r2SCAN+rVV10 predicts that Cd4PTe2I in Pmn21 has a density of 5.41 g/cm³, an energy above competing phases of 13 meV/atom and a cohesive energy of 2.34 eV/atom.
r2SCAN gives AlSrSi in P-6m2 a density of 3.17 g/cm³, an energy above competing phases of -36 meV/atom, a cohesive energy of 3.82 eV/atom and a states at Fermi level of 0.39 per eV per atom.
r2SCAN gives AlSnAsO6 in P312 a density of 5.94 g/cm³, an energy above competing phases of 14 meV/atom and a cohesive energy of 5.03 eV/atom.
r2SCAN predicts that Al5C3N in P63/mmc has a density of 3.08 g/cm³, an energy above competing phases of 47 meV/atom and a cohesive energy of 5.55 eV/atom. When Al5C3N (P63mc) is measured, the density is 3.039 g/cm³ (X-ray density, X-ray diffraction).
r2SCAN predicts that L10 NiPd in P4/mmm has a density of 10.62 g/cm³, an energy above competing phases of 51 meV/atom, a cohesive energy of 4.33 eV/atom and a states at Fermi level of 1.29 per eV per atom.
r2SCAN+rVV10 gives HgK2Te in Fm-3m a density of 4.90 g/cm³, an energy above competing phases of 1 meV/atom and a cohesive energy of 2.17 eV/atom.
r2SCAN predicts that MgTe7 in C2 has a density of 5.29 g/cm³, an energy above competing phases of 66 meV/atom and a cohesive energy of 2.40 eV/atom.
r2SCAN+U predicts that K5CuO2(O2) in Cccm has a density of 2.69 g/cm³ and an energy above competing phases of 93 meV/atom.
r2SCAN gives MgAl2SiN4 in P21 a density of 3.21 g/cm³, an energy above competing phases of 43 meV/atom and a cohesive energy of 5.55 eV/atom.
r2SCAN predicts that InAl11O17 in P63/mmc has a density of 3.67 g/cm³, an energy above competing phases of 38 meV/atom and a cohesive energy of 6.26 eV/atom.
r2SCAN gives Ta2Se in C2/m a density of 13.23 g/cm³, a cohesive energy of 6.62 eV/atom and a states at Fermi level of 0.377 per eV per atom.
r2SCAN gives Cr2V2SiB6 in Cmmm a density of 5.49 g/cm³, an energy above competing phases of 17 meV/atom, a cohesive energy of 5.83 eV/atom and a states at Fermi level of 0.38 per eV per atom.
r2SCAN+U gives MoCu2O4 in R-3 a density of 4.66 g/cm³ and an energy above competing phases of 37 meV/atom.
r2SCAN predicts that Ga2CuLi4 in R-3m has a density of 3.87 g/cm³, an energy above competing phases of 38 meV/atom, a cohesive energy of 2.51 eV/atom and a states at Fermi level of 0.23 per eV per atom.
r2SCAN+rVV10 predicts that HgBa in Pm-3m has a density of 8.03 g/cm³, an energy above competing phases of -52 meV/atom, a cohesive energy of 2.09 eV/atom and a states at Fermi level of 0.67 per eV per atom.
r2SCAN gives Ni2CaSrH6 in Amm2 a density of 3.83 g/cm³, an energy above competing phases of 39 meV/atom and a cohesive energy of 3.18 eV/atom.
r2SCAN gives CoTaSi in Pnma a density of 11.38 g/cm³, an energy above competing phases of -119 meV/atom, a cohesive energy of 6.46 eV/atom and a states at Fermi level of 0.22 per eV per atom.
r2SCAN predicts that InSb2 in P-3m1 has a density of 6.85 g/cm³, an energy above competing phases of 177 meV/atom, a cohesive energy of 2.49 eV/atom and a states at Fermi level of 0.53 per eV per atom.
r2SCAN+D4 predicts that BiAsO3 in Pc has a density of 7.06 g/cm³.
r2SCAN+rVV10 gives BeZn3Al4Sb4Te4 in Pm a density of 4.87 g/cm³, an energy above competing phases of 20 meV/atom and a cohesive energy of 3.18 eV/atom.
r2SCAN gives Y2Ba3O6 in I4/mmm a density of 5.54 g/cm³, an energy above competing phases of 48 meV/atom and a cohesive energy of 6.09 eV/atom.
r2SCAN predicts that LuZrHgIn5 in P4/mmm has a density of 9.48 g/cm³, an energy above competing phases of 19 meV/atom, a cohesive energy of 3.15 eV/atom and a states at Fermi level of 0.48 per eV per atom.
r2SCAN predicts that antiperovskite SnCa3O in Pm-3m has a density of 3.79 g/cm³, an energy above competing phases of -60 meV/atom and a cohesive energy of 4.28 eV/atom.
r2SCAN+rVV10 gives PF3 in Cmc21 a density of 2.30 g/cm³, an energy above competing phases of 34 meV/atom and a cohesive energy of 4.04 eV/atom.
r2SCAN gives elpasolite LaNaCs2F6 in Fm-3m a density of 4.55 g/cm³ and a cohesive energy of 4.70 eV/atom.
r2SCAN gives Pb2Ag3Ge3As6 in I-43m a density of 7.08 g/cm³, an energy above competing phases of 5 meV/atom and a cohesive energy of 3.14 eV/atom.
PBEsol predicts that SnNi4Mg2Sb in P4/mmm has a density of 7.70 g/cm³, an energy above competing phases of 47 meV/atom and a states at Fermi level of 0.45 per eV per atom.
r2SCAN predicts that MgSnP2O8 in C2/m has a density of 4.05 g/cm³, an energy above competing phases of 11 meV/atom and a cohesive energy of 5.30 eV/atom.
r2SCAN predicts that RuMoV2 in Fm-3m has a density of 9.02 g/cm³, an energy above competing phases of -25 meV/atom, a cohesive energy of 5.63 eV/atom and a states at Fermi level of 0.34 per eV per atom.
r2SCAN gives Ba2Rb2O in P63/mmc a density of 3.07 g/cm³, an energy above competing phases of 274 meV/atom, a cohesive energy of 2.52 eV/atom and a states at Fermi level of 0.46 per eV per atom.
r2SCAN+rVV10 gives Bi5NiSrLi3 in P21/m a density of 8.02 g/cm³, an energy above competing phases of 47 meV/atom, a cohesive energy of 2.86 eV/atom and a states at Fermi level of 0.46 per eV per atom.
r2SCAN+rVV10 predicts that Sn7PbO16 in Cmmm has a density of 7.32 g/cm³, an energy above competing phases of 5 meV/atom and a cohesive energy of 4.87 eV/atom.